DFT results

compound	theory	longitudinal hole mobility μ$_h$ (along the stress, T = 300 K) [cm²/Vs]
gamma-N$_5$P$_3$	PBEsol on HSE06 bands+SOC	13.78